First-principles data

- amorphous multicomponent oxide with In, Ga and Zn cations in a mole ratio of 4:1:1, O atom (neighbours Ga at 1.91 Å (which has 3 O), In at 2.20 Å (6 O), In at 2.22 Å (5 O), In at 2.31 Å (6 O); 2.61 Å from the defect) at an O vacancy holding one H (charge -1; as H on metal; the missing O was bonded to 2 In and 1 Ga; nearest metals In at 1.7 Å, In at 1.8 Å, In at 2.1 Å, In at 3.0 Å and In at 3.6 Å): HSE06 ΔSCF on r²SCAN geometries (remark: not checked against measurements; a learned potential made the glass; it may ionize in a larger cell; metals trap two of the electrons, and in HSE06 such forms are almost never as stable as charge +1; without the cell's charged background, about 0.2 eV higher per unit of positive charge) O 1s core-level shift (CLS) from the mean O binding energy in the pristine film 0.13 eV
- amorphous In-Ga-Zn oxide (In:Ga:Zn = 5:1:6), O atom (bonded to 1 In, 1 Ga and 1 Zn; 3.23 Å from the defect) at interstitial H (charge -1; as H on metal; nearest metals Ga at 1.6 Å, Ga at 2.4 Å, Zn at 2.4 Å, Zn at 2.9 Å and In at 3.2 Å): HSE06 on r²SCAN geometries (remark: such values missed their lab check; a learned potential made the glass; usually not the lowest form at this charge) electric quadrupole coupling constant C_Q of the O-17 nucleus 5.29 MHz
- bare W(110), reaction Ru(acac)2(CO)2 → C12H13O6Ru* + H* (by C-H scission; Ru(acac)2(CO)2 = bis(acetylacetonato)dicarbonylruthenium), 1.48 nm² cell, gas at 10 Pa: transition-state theory on r²SCAN+rVV10 (remark: this method missed its lab check on sticking probabilities; a lower path may exist; assumes that the H is carried off; crowded by its periodic images; the adsorbed molecule has a nearly broken bond) log10 of the net rate per site in s⁻¹ at 150 °C, ignoring competing reactions -5.5, log10 of the net rate per site in s⁻¹ at 250 °C, ignoring competing reactions -1.9, log10 of the net rate per site in s⁻¹ at 350 °C, ignoring competing reactions 0.6, log10 of the net rate per site in s⁻¹ at 450 °C, ignoring competing reactions 2.4
- gaseous PbCl3, name: lead trichloride: ωB97M-V//ωB97X-D3(BJ) (remark: not checked against measurements) IE_v 10.09 eV, IP_ad 9.22 eV, electron affinity (vertical) 4.20 eV, adiabatic EA 4.80 eV, anion VDE 5.15 eV
- clean rhodium (111) surface, reaction Hf(NMe2)4 → Hf(NMe2)3* + NMe2* (dissociative adsorption), 0.99 nm² cell: r²SCAN+rVV10 (remark: not checked against measurements; r2SCAN+rVV10's magnetism here may be an artefact) ΔE_ads before reaction (negative if bound) -4.06 eV, reaction energy relative to the separated reactants -3.33 eV, E(product, best site found) − E(separated reactants) -3.97 eV
- methylated amorphous SiO2 (a model of SiOCH), with 2.8 Si-CH3 and 1.4 OH per nm², bis(ethylcyclopentadienyl)ruthenium adsorbed on a full inhibitor layer of (dimethylamino)dimethyl(octyl)silane (bound by SiMe2(nOct)(NMe2) + H* → SiC10H23* + C2H7N; 0.7 per nm²), 1.45 nm² cell: transition-state theory on r²SCAN+rVV10 (remark: not checked against measurements; one patch of a glass that a learned potential made; the slab may have a lower form; with estimated vibrations) Arrhenius desorption activation energy of the intact molecule at 250 °C 0.58 eV, log₁₀ of the Arrhenius prefactor for desorption of the intact molecule, in s⁻¹, at 250 °C 18.2, base-10 logarithm of the rate constant for desorption of the intact molecule in s⁻¹ at 150 °C 11.3, base-10 logarithm of the rate constant for desorption of the intact molecule in s⁻¹ at 250 °C 12.7
- otherwise clean Si(001)-(2×1) surface, reaction BH* → B* + H* (decomposition of an adsorbed fragment; the group's H moves to a surface Si atom that is two bonds from its site) bridging the two atoms of one dimer (Si and Si), 2.36 nm² cell: HSE06-D3(BJ)//r²SCAN+rVV10 (remark: r2SCAN+rVV10 missed its lab check on barriers) forward activation energy 1.84 eV, backward reaction barrier 1.11 eV
- V_O near the SiO2/Si(111) interface, 3.8 Å into the amorphous SiO2 from interface 2, at a site bonded to 2 Si, Fermi level at the VBM of Si, against O2 molecules: HISS (remark: one site in one model; not checked against measurements) ΔHf (q = +2) 7.34 eV, ΔHf (q = +1) 7.82 eV, ΔHf (q = 0) 6.48 eV
- gas-phase ion-pair formation e⁻ + SbHMe → SbH⁻ + CH3⁺ + e⁻: PBE0-D3(BJ)//ωB97X-D3(BJ) (remark: not checked against measurements) thermodynamic threshold energy at 0 K 10.96 eV
- Ti(OH) + F⁻ channel of DEA to gaseous TiF(OH): ωB97M-V//ωB97X-D3(BJ) (remark: not checked against measurements; a ground state's spin is unsure) thermodynamic threshold energy at 0 K 3.23 eV
- amorphous multicomponent oxide with In, Ga and Zn cations in a mole ratio of 1:1:4, O atom (bonded to 1 Ga and 2 Zn; to 1 In, 1 Ga and 2 Zn without the defect; 3.85 Å from the defect) at an O vacancy holding two H (charge +2; as one H on metal and a hydroxyl; the missing O was bonded to 4 Zn; nearest metals Zn at 2.0 Å, Zn at 2.3 Å, Zn at 2.3 Å, Zn at 2.3 Å and Zn at 3.5 Å): r2SCAN (remark: such values missed their lab check; a learned potential made the glass) electric quadrupole coupling constant C_Q of the O-17 nucleus 2.19 MHz, asymmetry ηQ of the quadrupole coupling tensor 0.43
- clean (111) surface of copper, reaction [C2F3O2]* + Ru(tmm)(CO)3 → [C2F3O2]Ru(tmm)(CO)2* + CO (Ru(tmm)(CO)3 = tricarbonyl(trimethylenemethane)ruthenium) at a full inhibitor layer of CF3COOH (bound by CF3COOH → C2O2F3* + ½ H2; 6.1 per nm²), 1.48 nm² cell, gas at 10 Pa: transition-state theory on rev-vdW-DF2//r²SCAN+rVV10 (remark: not checked against measurements; a higher saddle may lie on the way; a spectator ligand has slipped on or left its metal; with estimated vibrations) log10 of the net rate per site in s⁻¹ at 150 °C, ignoring competing reactions -31.2, log10 of the net rate per site in s⁻¹ at 250 °C, ignoring competing reactions -25.4, log10 of the net rate per site in s⁻¹ at 350 °C, ignoring competing reactions -21.4